Simulation summary

When ZnSc4As4S (R3m) (-1.5% uniaxial strain along [11-20]) is calculated with r2SCAN (remark: doubtful), the CBM effective mass is 3.23 mₑ.

When rhombohedral MnLa2CaO6 (R-3) is calculated with DD-RSH-CAM, the calculated bandgap is 5.01 eV.

We ran HSE06 on cubic VS (vanadium(II) sulfide) (Fm-3m) (remark: not the ground state) and found that its calculated bandgap is 1.39 eV.

We ran LDA on C10H6Te2 (P-1) and found that its CBM effective mass is 1.86 mₑ.

We ran optB88-vdW on triclinic InNaAs (P-1) and found that its DOS within ~0.2 eV of E_F is 0.097 states/eV per atom.

When monoclinic Sn3TiS6Se2 (C2) (-1.6% biaxial strain in the (100) plane) is calculated with PET-OMat-S (machine-learned potential), the V/N is 23.9 A^3/atom.

When orthorhombic SnHgCu2SSe3 (Amm2) is calculated with r2SCAN, the DOS within ~0.4 eV of E_F is 0.286 states/eV per atom and the energy per atom referenced to the Cm atomic arrangement is 54.05 meV atom⁻¹.

We ran AM05 on hexagonal Zn3S2Te (P63mc) and found that its V/N is 22.6 A^3/atom.

When tetragonal Ni9MoAs2 (P4/mmm) is calculated with PBEsol, the DOS within ~0.4 eV of E_F is 1.024 states/eV per atom.

When orthorhombic Al5PtNiCo2Ru (Amm2) is calculated with MACE-MPA-0 (machine-learned potential), the formation energy per atom is -0.70 eV per atom.

We ran PBEsol on Sc5Sb4Te (I4/m) and found that its DOS within ~0.2 eV of E_F is 0.276 states/eV per atom, its arithmetic mean of the Voigt and Reuss shear moduli is 40.69 GPa, its E_Hill is 102.8 GPa, its C11 is 154.9 GPa, its C12 is 40.15 GPa and its C13 is 21.24 GPa.

When monoclinic SnAu6Sr2 (C2/m) is calculated with r2SCAN, the density ρ is 11.73 g/cm³, the mean nearest-neighbour (NN) spacing is 2.888 Å, the lattice constant a is 10.92 Å, the b lattice parameter is 6.443 Å, the angle between the a and c axes of the conventional cell is 105.4 degrees and the avg. 1NN shell distance (Au site) is 2.969 Å.

When Sc2GaSb (Cmcm) is calculated with CHGNet 0.3.0 (machine-learned potential), the V/N is 22.9 A^3/atom.

When monoclinic Ir3Se2Te4 (C2/m) (+0.75% uniaxial strain along [100]) is calculated with v2-sregTM, the DOS within ~0.2 eV of E_F is 0.184 states/eV per atom.

When trigonal Cu5CaAs4 (P-3m1) is calculated with PET-MAD-S 1.6 (machine-learned potential), the formation energy per atom is -0.19 eV per atom.

When tetragonal Bi2OS2 (P4/nmm) is calculated with vdW-DF-C09, the V/N is 21.8 A^3/atom.

We ran PBEsol on Fe3Co3Pt2 (Pmm2) and found that its lattice constant a is 4.155 Å, its b lattice parameter is 5.139 Å, its lattice parameter c is 4.484 Å, its density ρ is 12.74 g/cm³ and its mean nearest-neighbour (NN) spacing is 2.518 Å.

When hexagonal Ga3Cu2Ti3 (P-62m) is calculated with PBEsol, the formation energy per atom is -0.33 eV per atom.

When trigonal Mg3S2Te (P-3m1) is calculated with LDA (remark: doubtful: the gap is so narrow that the bands may be crossed or inverted), the calculated bandgap is 0.05 eV.

When monoclinic MoNb2Te6 (C2/m) (+0.5% biaxial strain in the (100) plane) is calculated with r²SCAN+D3(BJ), the V/N is 26.8 A^3/atom.

We ran HSE06 on tetragonal CrBaS2 (P4/nmm) (-1.5% biaxial strain in the (001) plane) and found that its max. atomic spin moment m_s is 3.543 μ_B.

When tetragonal Al5N2P2Sb (I-4m2) is calculated with HSE06 (remark: doubtful), the DOS within ~0.2 eV of E_F is 0.111 states/eV per atom.

When K2CaPbBr6 (Fm-3m) is calculated with MACE-MPA-0 (machine-learned potential), the V/N is 40.0 A^3/atom.

When orthorhombic TaBiPb2O6 (Pmm2) is calculated with r2SCAN, the V/N is 16.9 A^3/atom.